Calculated properties

## tetragonal BiPr2O2 (I4/mmm, tetragonal)
GGA-PBEsol results
density of states within about 0.2 eV of the Fermi level: 2.854 states/eV per atom
spin polarisation near the Fermi level: 93.65 %
largest spin moment on one atom: 1.782 μB

## trigonal PdLiRbF6 (P312, trigonal)
GGA-PBEsol results
bulk modulus: 27 GPa

## orthorhombic Al6Ni2CoRu3 (Amm2, orthorhombic), Ag atom occupying a Ru lattice site (Ag_{Ru}) (next to 8 Al, 2 Co, 1 Ni and 3 Ru), 1 in 6
WC results
density of states within about 0.4 eV of the Fermi level: 0.393 states/eV per atom

## monoclinic SnNiAuIn (C2/m, monoclinic), (010) surface, 4.1 Å film
vdW-DF-cx results
density of states within about 0.2 eV of the Fermi level: 0.561 states/eV per atom